Computed values

1. tetragonal PdTa in P4/nmm, tetragonal, -1.5% biaxial strain in the (001) plane: PBEsol (remark: doubtful) mean Fermi velocity ⟨vF⟩ 4.540 10⁵ m/s
2. tetragonal Cu2Ag in I4/mmm, tetragonal: optB88-vdW (remark: doubtful) mean Fermi velocity ⟨vF⟩ 9.748 10⁵ m/s